DFT results

LAK on r2SCAN geometries run on amorphous InGaZnO_x (In/Ga/Zn molar ratio 2/2/1), O atom (of a hydroxyl; neighbours In at 2.23 Å (which has 6 O), In at 2.25 Å (6 O); H at 0.986 Å; 0.99 Å from the defect) at interstitial H (charge -1; as a hydroxyl; nearest metals Ga at 2.3 Å, In at 2.6 Å, In at 2.7 Å, Ga at 2.7 Å and In at 2.9 Å) (remark: such values missed their lab check; a learned potential made the glass; the structure isn't a minimum in HSE06; metals trap two of the electrons, and in HSE06 such forms are almost never as stable as charge +1) finished: nuclear quadrupole coupling constant C_Q of ¹⁷O = -5.32 MHz, EFG tensor asymmetry = 0.24
r2SCAN meta-GGA run on amorphous In-Ga-Zn oxide (In:Ga:Zn = 5:1:6), O atom (bonded to 1 In and 3 Zn; 2.91 Å from the defect) at an O vacancy holding one H (charge -1; as H on metal; the missing O was bonded to 1 In and 3 Zn; nearest metals Zn at 1.6 Å, Zn at 1.8 Å, In at 2.0 Å, Zn at 2.2 Å and Zn at 3.1 Å) (remark: such values missed their lab check; a learned potential made the glass; it may ionize in a larger cell; metals trap two of the electrons, and in HSE06 such forms are almost never as stable as charge +1) finished: nuclear quadrupole coupling constant C_Q of ¹⁷O = 2.65 MHz, EFG tensor asymmetry = 0.57
LAK on r2SCAN geometries run on amorphous InGaZnO_x (In/Ga/Zn molar ratio 1/3/2), O atom (bonded to 2 Ga and 1 Zn; 3.97 Å from the defect) at interstitial H (charge +1; as a hydroxyl; nearest metals Ga at 2.3 Å, Zn at 2.4 Å, Zn at 2.7 Å, Zn at 2.7 Å and Ga at 3.2 Å) (remark: such values missed their lab check; a learned potential made the glass) finished: nuclear quadrupole coupling constant C_Q of ¹⁷O = 4.22 MHz
HSE06 on r2SCAN geometries run on a-InGaZnO₄ at a low density of 5.53 g/cm³, O atom (bonded to 1 In, 1 Ga and 2 Zn; 3.52 Å from the defect) at an O vacancy holding one H (charge -1; as H on metal; the missing O was bonded to 2 In, 1 Ga and 1 Zn; nearest metals Zn at 1.6 Å, In at 2.0 Å, In at 2.7 Å, Ga at 3.3 Å and Zn at 3.4 Å) (remark: such values missed their lab check; a learned potential made the glass; metals trap two of the electrons, and in HSE06 such forms are almost never as stable as charge +1; includes a lasting rearrangement of the glass; the sign means little, as η is near 1) finished: nuclear quadrupole coupling constant C_Q of ¹⁷O = -2.50 MHz
HSE06 on r2SCAN geometries run on amorphous InGaZnO_x (In/Ga/Zn molar ratio 2/1/2), O atom (bonded to 3 In and 1 Zn at 2.04 to 2.23 Å), defect-free, quenched sample 2 (remark: such values missed their lab check; a learned potential made the glass) finished: nuclear quadrupole coupling constant C_Q of ¹⁷O = 2.98 MHz
r2SCAN with semicore states run on a-Ga-Zn-O (cation ratio Ga:Zn = 2:1), O atom (bonded to 2 Ga at 1.76 to 1.80 Å), defect-free, quenched sample 1 (remark: such values missed their lab check; a learned potential made the glass) finished: nuclear quadrupole coupling constant C_Q of ¹⁷O = 4.92 MHz
r2SCAN meta-GGA run on amorphous InGaZnO_x (In/Ga/Zn molar ratio 3/1/2), O atom (bonded to 3 In and 1 Zn at 2.09 to 2.36 Å), defect-free, quenched sample 4 (remark: such values missed their lab check; a learned potential made the glass) finished: nuclear quadrupole coupling constant C_Q of ¹⁷O = 3.60 MHz, EFG tensor asymmetry = 0.72
LAK on r2SCAN geometries run on amorphous InGaZnO_x (In/Ga/Zn molar ratio 1/2/1), O atom (bonded to 1 In, 1 Ga and 1 Zn at 1.82 to 2.10 Å), defect-free, quenched sample 3 (remark: such values missed their lab check; a learned potential made the glass) finished: nuclear quadrupole coupling constant C_Q of ¹⁷O = 4.30 MHz
r2SCAN meta-GGA run on amorphous In-Ga-Zn oxide (In:Ga:Zn = 2:1:1), O atom (bonded to 3 In at 2.05 to 2.18 Å), defect-free, quenched sample 2 (remark: such values missed their lab check; a learned potential made the glass) finished: nuclear quadrupole coupling constant C_Q of ¹⁷O = 3.45 MHz, EFG tensor asymmetry = 0.55
r2SCAN with semicore states run on a-In-Ga-O (cation ratio In:Ga = 1:1), O atom (bonded to 4 In at 2.08 to 2.23 Å), defect-free, quenched sample 1 (remark: such values missed their lab check; a learned potential made the glass) finished: nuclear quadrupole coupling constant C_Q of ¹⁷O = 1.35 MHz
HSE06 on r2SCAN geometries run on amorphous InGaZnO_x (In/Ga/Zn molar ratio 1/3/6), O atom (bonded to 1 Ga and 2 Zn; to 1 Ga and 3 Zn without the defect; 2.60 Å from the defect) at interstitial H (charge +1; as a hydroxyl; nearest metals Zn at 2.4 Å, Zn at 2.5 Å, Zn at 2.6 Å, Zn at 2.8 Å and Zn at 2.9 Å) (remark: such values missed their lab check; a learned potential made the glass; includes a lasting rearrangement of the glass) finished: nuclear quadrupole coupling constant C_Q of ¹⁷O = 5.44 MHz
r2SCAN meta-GGA run on amorphous InGaZnO_x (In/Ga/Zn molar ratio 10/1/1), O atom (bonded to 4 In; 3.48 Å from the defect) at an O vacancy (charge 0; the missing O was bonded to 3 In; nearest metals In at 1.8 Å, In at 2.3 Å, In at 2.3 Å, In at 3.1 Å and In at 3.6 Å) (remark: such values missed their lab check; a learned potential made the glass; it may ionize in a larger cell) finished: nuclear quadrupole coupling constant C_Q of ¹⁷O = 1.90 MHz, EFG tensor asymmetry = 0.64
r2SCAN with semicore states run on amorphous InGaZnO_x (In/Ga/Zn molar ratio 4/1/1), O atom (bonded to 3 In at 2.05 to 2.15 Å), defect-free, quenched sample 4 (remark: such values missed their lab check; a learned potential made the glass; the sign means little, as η is near 1) finished: nuclear quadrupole coupling constant C_Q of ¹⁷O = 5.44 MHz
HSE06 on r2SCAN geometries run on amorphous InGaZnO_x (In/Ga/Zn molar ratio 1/4/1), O atom (bonded to 2 In and 1 Ga; 2.66 Å from the defect) at an O vacancy (charge +2; the missing O was bonded to 1 In and 2 Ga; nearest metals In at 2.2 Å, Ga at 2.7 Å, Ga at 2.8 Å, In at 3.3 Å and Ga at 3.5 Å) (remark: such values missed their lab check; a learned potential made the glass) finished: nuclear quadrupole coupling constant C_Q of ¹⁷O = 4.60 MHz
LAK on r2SCAN geometries run on amorphous InGaZnO_x (In/Ga/Zn molar ratio 1/1/2), O atom (bonded to 1 In, 1 Ga and 1 Zn at 1.84 to 2.17 Å) (the lower in coupling of 2 such), defect-free, quenched sample 1 (remark: such values missed their lab check; a learned potential made the glass) finished: nuclear quadrupole coupling constant C_Q of ¹⁷O = 4.32 MHz
HSE06 on r2SCAN geometries run on a-In-Zn-O (cation ratio In:Zn = 1:3), O atom (bonded to 1 In and 3 Zn; 1.82 Å from the defect) at an O vacancy (charge +2; the missing O was bonded to 2 In and 2 Zn; nearest metals In at 1.6 Å, Zn at 2.8 Å, In at 2.8 Å, Zn at 3.2 Å and Zn at 3.2 Å) (remark: such values missed their lab check; a learned potential made the glass; includes a lasting rearrangement of the glass; the sign means little, as η is near 1) finished: nuclear quadrupole coupling constant C_Q of ¹⁷O = -4.38 MHz